interstitial O in a non-crystalline In-Ga-Zn mixed oxide (In:Ga:Zn = 10:1:1 by moles of metal), site of a peroxide dumbbell at defect charge 0, one O lying 2.00 Å from Zn and 2.14 Å from In, its partner 2.17 and 2.41 Å from two In atoms / DFT (r2SCAN) (remark: a learned potential made the glass; not checked against measurements, and a related check on crystals missed; one site in one model) / transition level ε(0/2-) measured from the VBM: 0.51 eV
gaseous BEtCl2, name: dichloro(ethyl)borane / PBE0-D3(BJ)//ωB97X-D3(BJ) / ionisation energy (vertical): 10.90 eV / adiabatic ionization energy (AIE): 10.13 eV
aqueous-phase attack of the HF2⁻ ion that cleaves the Si–N bond of SiF3-NHSiH3 (a cluster representing silicon nitride), extra explicit waters: 3, etchant: 1 M, mechanism: associative / PBE0-D3(BJ)/SMD//B3LYP-D4 (remark: this method missed its lab check; in ωB97M-V/SMD it lies below a neighboring minimum, so is no barrier from that side) / G_rel of the 2nd TS (H transfer, 25 °C, reference: reactants at infinite separation): -9.5 kJ mol⁻¹
thermal atomic layer deposition of RhSi from [RhCl(PF3)2]2 and then SiH2I2 on the silicon-terminated RhSi(011) surface (MnP structure, b < a < c), doses: 10 Pa for 2 s then 100 Pa for 10 s, with 5 s purges / a mean-field microkinetic model on r2SCAN+rVV10//rev-vdW-DF2 (worse than guessing on published processes) (remark: this model missed its lab check; growth from the precursor alone may be false; some by-products' volatility is assumed; saturation is unsure, as dense layers rebuild the surface; self-limited growth; not yet steady) / net per-cycle Rh growth at 300 °C: 2.3 atoms/nm² / net per-cycle Si growth at 300 °C: 3.0 atoms/nm²
HfO2:Ce (6.25 cat%) in the monoclinic P21/c phase, on a (001) polar-phase template at -3% epitaxial strain, in its own energetically favored orientation, one Hf30Ce2O64 quasirandom configuration / DFT-LDA (remark: not checked against measurements) / ΔE relative to the polar Pca2_1 film: -20.3 meV per formula unit
gas-phase reaction MoH2Cp2 + SiH3OSiOSiH3 → MoH(SiH(OSiH3)2)Cp2, second reactant: a molecular model of a twofold Si, which is a silylene; surface modeled: silica / transition-state theory with Eckart tunneling on ωB97M-V//ωB97X-D3(BJ) (remark: not checked against measurements) / log₁₀ reaction probability per collision (100 °C, high-pressure limit): -7.9 / log₁₀ reaction probability per collision (200 °C, high-pressure limit): -7.6 / log₁₀ reaction probability per collision (300 °C, high-pressure limit): -7.4 / log₁₀ reaction probability per collision (400 °C, high-pressure limit): -7.2
reaction 3 Mo(PF3)6(g) + 2 SiH2I2(g) → Mo3Si(s) + SiI4(g) + 18 PF3(g) + 2 H2(g) / ωB97M(2) with measured sublimation enthalpies and rev-vdW-DF2's formation energy of the solid (remark: the same calculation in ωB97M-V missed its lab check) / reaction enthalpy at 298 K: 7.62 eV
Mo(CO)6 adsorbed on OH-terminated amorphous InGaZnO4 (6.9 OH nm⁻²), non-dissociative adsorption, θ = 0.86 nm⁻² / rev-vdW-DF2//r2SCAN+rVV10 (remark: not checked against measurements; one small patch, and a learned potential made the glass; the surface is metastable, as it has a lower form) / adsorption energy (negative if bound): -0.56 eV
Si-doped polar orthorhombic (Pca2_1) HfO2 with Si on 6.25% of the cation sites and uncompensated vacancies on 3.12% of the O sites, no applied stress, random alloy modelled by one Hf30Si2O62 SQS, single-domain, axis convention: 1 the longest axis, 3 parallel to P on the fluorite-referenced branch / DFT (r2SCAN) (remark: not checked against measurements) / piezoelectric charge coefficient (d33): -3.1 pm/V / piezoelectric charge coefficient (d31): -3.4 pm/V / piezoelectric charge coefficient (d32): -0.1 pm/V / piezoelectric charge coefficient (d15): -4.1 pm/V / piezoelectric charge coefficient (d24): 10.6 pm/V / d33,f piezo coefficient of a clamped thin film (c-axis direction): -4.02 pm/V
clean (0001) facet of Ru, reaction [C5H7O2]* + Ru(tmm)(CO)3 → [C5H7O2]Ru(tmm)(CO)2* + CO (Ru(tmm)(CO)3 = tricarbonyl(trimethylenemethane)ruthenium) at a full inhibitor layer of acetylacetone (enol) (bound by Hacac → C5H7O2* + ½ H2; 2.5 per nm²), less one molecule per cell,, 10 Pa gas pressure, 1.57 nm² cell / transition-state theory on rev-vdW-DF2//r2SCAN+rVV10 (remark: not checked against measurements; from a constrained structure, not a true saddle; the top may be a constrained point on the way into the layer; with estimated vibrations) / base-10 logarithm of the unimolecular rate constant from the adsorbed state in s⁻¹ at 250 °C: 4.9
PtSi (Pnma), (201) surface, outer planes as cut: Pt/Si/Pt/Pt at depths of 0.0/0.2/0.3/1.3 Å, axes: 5.7 × 3.6 × 6.0 Å / r2SCAN+rVV10//rev-vdW-DF2 (remark: not checked against measurements) / WF: 5.22 eV; vs expt.: PtSi (Pnma): work function 5.4 eV (approximate mid-value of reported values)
Si (#227), 1/6[11-2](111) slip, glide set, 3% compressive strain normal to the slip plane, including the work done against the constant normal stress / DFT (r2SCAN) / length of the slip vector, b: 2.223 angstrom